Calculated properties

Crystal  Symmetry  Functional  Ionization potential [eV]
Cd2Si2As3P(1 0 1)  No. 5  r2SCAN+rVV10  5.41